Simulation summary

## Ge2Sb2Se2Te3 (Cm, no. 8)
PET-OMat-S (machine-learned potential) results
cell volume per atom: 30.3 Å^3/atom